With r2SCAN+U, we obtain for monoclinic strontium ferrate(IV) (C2/m) a formation energy per atom of -2.09 eV per atom.

With DFT (r2SCAN), we obtain for orthorhombic BaPtSn4 (Cmcm) a per-atom electron population of the occupied Sn(5p) states of 2.7 and a DOS-weighted average of E − EF over occupied Sn 5p states of -3.13 eV.

Calculations on orthorhombic Sc3RuIr2Ge3 (Amm2) with DFT (r2SCAN) yield a real part of the dielectric function at 633 nm of 3.2 and an Im(ε) at 633 nm of 16.

Calculations on orthorhombic Ta2FeCo (Amm2) with DFT (r2SCAN) yield an optical reflectivity R at 450 nm of 54 %, an optical reflectivity R at 550 nm of 56 %, an optical reflectivity R at 633 nm of 57 % and an optical reflectivity R at 650 nm of 57 %.

Calculations on monoclinic Tl2NiTiO6 (C2/m) with r2SCAN+U yield an electron effective mass mn* (density of states) of 0.35 m_0, an effective density of states in the conduction band at 300 K of 5.1e+18 cm^-3, a ΔE to next CB (same spin) of 1.13 eV, a hole eff. mass of 3.2 m_0, a DOS effective mass m*_DOS (holes) of 4.8 m_0 and an effective valence band density of states (300 K) of 2.6e+20 cm^-3.

With DFT (r2SCAN), we obtain for tetragonal Ag9In2Bi (P4/mmm) an unscreened Drude plasma frequency ħω_p of 6.60 eV, a minimum unscreened ħω_p over polarizations of 5.79 eV, a plasmonic FOM (−Re ε/Im ε) at 633 nm of 1.7, a solar energy absorption of an opaque layer of 20 %, a visible light transmittance of a 10 nm film of 31 % and a width of the energy range where the principal components of Re ε differ in sign of 0.00 eV.

With DFT (r2SCAN), we obtain for triclinic Rb2ZnSi3O8 (P1) an average QTAIM atomic volume of Rb of 26.5 Å^3, an average QTAIM atomic volume of Zn of 10.9 Å^3, an average QTAIM atomic volume of Si of 2.8 Å^3 and an average QTAIM atomic volume of O of 17.3 Å^3.

Calculations on Li2Ba6Pb3(P4O13)2(P2O7)2 (P-1) with hybrid DFT (HSE06) yield a computed Eg of 5.50 eV.